1. clean (11-20) surface of AlN, neutral Y atom on Al's site, 1.07 nm² cell: r2SCAN+rVV10 change in the cell's outward dipole (with Y in the top atomic layer, from the slab with Y in the fifth atomic layer) 0.42 e Å, change in the cell's outward dipole (with Y in the second atomic layer, from the slab with Y in the fifth atomic layer) -0.01 e Å, change in the cell's outward dipole (with Y in the third atomic layer, from the slab with Y in the fifth atomic layer) 0.07 e Å, change in the cell's outward dipole (with Y in the fourth atomic layer, from the slab with Y in the fifth atomic layer) -0.01 e Å
2. Ce-doped polar orthorhombic Hf0.5Zr0.5O2 (Pca2₁) with Ce on 6.25% of cation sites, clamped to the polar phase's (001) plane at -1% biaxial strain, in its own lowest orientation, one quasi-random Hf15Zr15Ce2O64 cell: r2SCAN+rVV10 effective coordination of O atoms 3.4, mean bond length around O 2.137 Å
3. amorphous InGaZnO4 surface bearing 6.9 OH groups per nm², reaction O-H* + Hf(NMe2)4 → O-Hf(NMe2)3* + HNMe2 (Hf(NMe2)4 = tetrakis(dimethylamido)hafnium), 1.16 nm² cell: HSE06-D3(BJ)//r2SCAN+rVV10 (remark: r2SCAN+rVV10 missed its lab check on barriers; a lower path may exist; a lower, reacted state exists; one patch of a glass that a learned potential made; the slab has a lower form) activation barrier from the adsorbed state 0.76 eV
4. SiClF* → SiCl* + F* on the Si-terminated Mo5Si3(110) surface: rev-vdW-DF2 stretched F-Si bond length in the TS geometry (bond breaking) 2.51 Å, rigid-slab imaginary frequency at the first-order saddle point, given as a positive number 42 1/cm, net Bader charge of the adsorbate at the transition state -0.81 e, ΔZPE‡ (forward) -0.02 eV